Calculated properties

According to r2SCAN, intermetallic HoScHg (Pnma) has an energy of formation of -0.46 eV per atom.
According to r2SCAN, the calcium neodymium telluride CaNd$_3$Te$_4$ (I4/mmm) has an energy of formation of -1.72 eV per atom.
At the r2SCAN level, YSiAsO$_6$ (P312) shows an energy of formation of -2.67 eV per atom.
According to HSE06, V$_2$RhIn$_5$Zn$_4$O$_{18}$ (C2/m) has an energy of formation of -1.72 eV per atom.
According to r2SCAN, intermetallic CaNi$_2$Cu$_2$Al (Cmmm) has an energy of formation of -0.27 eV per atom.
According to r2SCAN, the niobium nickel boride NbNiB (Pnma) has an energy of formation of -0.62 eV per atom.
At the r2SCAN level, intermetallic CoNiPt (Cmcm) shows an energy of formation of -0.08 eV per atom.
At the HSE06 level, Al$_2$Ga$_4$P$_4$S$_3$ (Cmc2$_1$) shows an energy of formation of -0.75 eV per atom.